DFT results

## orthorhombic Pd4Au3 [Immm, orthorhombic], (010) surface plane, 9.9 Å slab
PBEsol results
work function: 5.32 eV

## monoclinic Hf2TaSe3Te3 [Cm, monoclinic], two-dimensional crystal, 1-layer slab
rVV10 results
work function: 4.78 eV

## Pd4AuSn [C2/m], (100) surface, 16.7 Å film
rev-vdW-DF2 results
work function: 4.84 eV

## FePd2Cu, thin film exposing the (100) face, ~8 Å thick ({110} of the parent tetragonal lattice), outermost Cu replaced by Zn
LDA results
work function: 4.72 eV